We ran PBEsol on ordered Ba₀.₅Ca₀.₅O (space group P6₃/mmc, #194) and found that its compression modulus is 92 GPa.
We ran r²SCAN+D3(BJ) on Sb₄O₂S₂TeSe (space group Cm, #8) (+2% strain along [010], no Poisson relaxation) and found that its average nearest-neighbor distance is 2.321 Å, its smallest first-neighbour distance of sulfur is 2.423 Å and its maximum first-shell S–neighbour separation r_max is 2.432 Å.
When Mn₂CoFe₃ (space group P4/mmm, #123) is calculated with PBEsol+DMFT, the largest long-lived d-shell local moment in the paramagnetic state is 0.813 μ_B, the maximum equal-time d-shell moment is 2.167 μ_B and the QP mass enhancement is 1.946.
We ran HSEsol on AlNiFeTi (space group F4̄3m, #216) (under biaxial strain of +4.5% in the (001) plane) (remark: doubtful) and found that its magnetic moment is 0.25 Bohr magnetons per atom.